Computed values

Task: estimate the r2SCAN+rVV10 result for rock-salt GaN co-doped with 4.17 at.% Mg and 2.08 at.% Nb (cation basis) (0 GPa, Ga45Mg2NbN48 quasirandom supercell, single configuration).
Answer: effective number of nearest neighbors of N 5.9 and average bond length of N 2.108 Å